lithium hexafluorophosphate (R-3, rhombohedral) | PBE+D4 | volume 11.0 A^3/atom
lead zirconate (P4mm, tetragonal), +1.2% (100) biaxial strain | DFT (r2SCAN) (remark: doubtful) | hole eff. mass (directional harmonic avg.) 0.607 m0
Cd$_5$S$_3$Se$_2$ (R3m, rhombohedral), -1% (0001) biaxial strain | Stillinger-Weber (force field) | lowest zone-center optical phonon frequency (negative if imaginary) 46.13 cm-1
hafnium silicate (P2/c, monoclinic), at 8 gigapascals | DFT (PBEsol) | unit-cell edge length a 5.378 angstrom | lattice parameter b 5.300 angstrom | unit-cell parameter c 5.178 angstrom | theoretical density 7.077 g/cm^3 | average nearest-neighbor distance 1.801 angstrom | avg. NN distance at the Hf site (6 neighbors) 2.031 angstrom [experimental value: HfSiO4 (tetragonal, I41/amd) at ambient pressure: density = 7 g/cm³ (298 K)]
NbTaSi$_4$ (F222, orthorhombic) | SCAN | density of states N(E) averaged over approximately E$_F$ ± 0.2 eV 0.281 states/eV per atom
B1 aluminum nitride | DFT (LDA) (remark: doubtful: it includes the strain energy of another functional's geometry) | energy difference ΔE with respect to the wurtzite phase 97.48 meV/atom
ScGaN$_2$ (R-3m, rhombohedral), uniaxial strain ε = -1.5% along [11-20] | SevenNet-l3i5 (machine-learned potential) | volume 10.7 A^3/atom
Ga$_3$P$_2$As (P3m1, trigonal), [11-20]–[0001] shear strain: +4.5% | GLLB-SC | effective mass of electrons 0.19 m0
ZnGeAl (P4mm) | PET-MAD-S 1.6 (machine-learned potential) | volume 17.5 A^3/atom
VMoS3Se (P3m1), on the lattice of TaMoS3Se | PBE+D3(BJ) | density of states N(E) averaged over approximately E$_F$ ± 0.2 eV 0.232 states/eV per atom | spin polarisation near the Fermi level -45.95 % | largest local spin magnetic moment μ$_{spin}$ 0.705 μ_B
scandium phosphate (I-4, tetragonal), +0.8% (001) biaxial strain | PET-OMAD-S (machine-learned potential) (remark: without LO-TO splitting) | highest Γ-point phonon frequency 1060 cm-1
AlBN$_2$ (P3m1, trigonal) | WC | effective mass of electrons 0.49 m0
CaCdCo$_4$O$_8$ (F-43m, cubic) | hybrid DFT (HSE06) | calculated band gap 3.67 eV
TiMg (R-3m, rhombohedral) | DFT (PBEsol) | theoretical density 3.228 g/cm^3 | average nearest-neighbor distance 2.884 angstrom | unit-cell edge length a 2.884 angstrom | unit-cell parameter c 15.46 angstrom | avg. NN distance at the Mg site (12 neighbors) 2.976 angstrom
Ga2Al2AsSb3 (Pm) | r2SCAN+rVV10 (remark: doubtful: it includes the strain energy of another functional's geometry) | formation energy per atom -0.27 eV atom⁻¹
Sn$_2$GeSiO$_8$ (P2/m, monoclinic), +1.5% (001) biaxial strain | DFT (PBE) | unit-cell edge length a 4.661 angstrom | lattice parameter b 3.076 angstrom | unit-cell parameter c 9.049 angstrom | theoretical density 5.968 g/cm^3 | average nearest-neighbor distance 1.908 angstrom | shortest Si–neighbor distance in the first coordination shell 1.766 angstrom